* cluster of 3 Zn atoms on Ir(111), lowest flat-lying form: r2SCAN+rVV10 minimum intra-cluster Zn-Zn bond length 2.63 Å, nearest-neighbor distance to a surface Ir atom 2.56 Å, Bader net charge on the supported cluster (positive = electron-deficient) 1.05 e, total Hirshfeld spin moment of the cluster 0.0 Bohr magnetons, E_adh (vs. isolated cluster at its as-adsorbed geometry, positive if bound) 6.15 eV
* SiO2(101)-supported Zn_4 (α-cristobalite phase, 2.4 –OSiMe3 and 2.4 –OH per nm² of surface), lowest heaped or upright form: r2SCAN+rVV10 minimum intra-cluster Zn-Zn bond length 2.59 Å, nearest-neighbor distance to a surface H atom 2.86 Å, Bader net charge on the supported cluster (positive = electron-deficient) 0.09 e, total Hirshfeld spin moment of the cluster 0.0 Bohr magnetons, E_adh (vs. isolated cluster at its as-adsorbed geometry, positive if bound) 0.36 eV
* 4-atom zinc nucleus on the clean TiN(100) surface, lowest heaped or upright form: r2SCAN+rVV10 minimum intra-cluster Zn-Zn bond length 2.45 Å, nearest-neighbor distance to a surface N atom 2.15 Å, Bader net charge on the supported cluster (positive = electron-deficient) -0.24 e, total Hirshfeld spin moment of the cluster 0.0 Bohr magnetons, E_adh (vs. isolated cluster at its as-adsorbed geometry, positive if bound) 1.94 eV